Computed values

Formula; Symmetry; System; Theory; Remark; Result
ScZr8; P6/mmm; (10-10) surface, 22.3 Å film; HSE06; -; density of states within about 0.2 eV of the Fermi level 0.736 states/eV per atom
Ir-Ni compound IrNi₅; C2/m; (110) slab, 12.8 Å film; HSE06; doubtful: the cells may be in different spin or electronic states, so their differences needn't come from the stated change; "density of states within about 0.2 eV of the Fermi level 0.240 states/eV per atom; spin polarisation near the Fermi level -11.79 %; largest spin moment on one atom 1.222 μB"
Mg-La-Pd compound Mg₂LaPd; Cmcm; (100) slab, 10.7 Å film; optB88-vdW; -; density of states within about 0.2 eV of the Fermi level 0.767 states/eV per atom
Fe-Co-Pt-Ni compound FeCo₂Pt₅Ni₂; P2/m; (110) slab, 4.6 Å film; HSE06; -; "density of states within about 0.2 eV of the Fermi level 0.269 states/eV per atom; spin polarisation near the Fermi level -27.61 %; largest spin moment on one atom 3.669 μB"
Pt-Ni-Ga compound Pt₄Ni₃Ga; I4/mmm; -; PBEsol; -; "density of states within about 0.2 eV of the Fermi level 1.208 states/eV per atom; spin polarisation near the Fermi level -43.62 %; shear modulus (Hill average) 90.54 GPa; Young's modulus (Hill average) 241.5 GPa; elastic constant C11 340.1 GPa; elastic constant C12 195.8 GPa"
Ti-Ru compound Ti₃Ru; Immm; (100) slab, 9.2 Å film; HSE06; -; density of states within about 0.2 eV of the Fermi level 0.812 states/eV per atom
Ti6CN3; P21/m; (001) surface, 8.3 Å film; HSE06; -; density of states within about 0.2 eV of the Fermi level 0.444 states/eV per atom
gold tin antimonide (AuSn₂Sb); R3̄m; (101̄0) slab, 7.3 Å film; HSE06; doubtful; density of states within about 0.2 eV of the Fermi level 0.260 states/eV per atom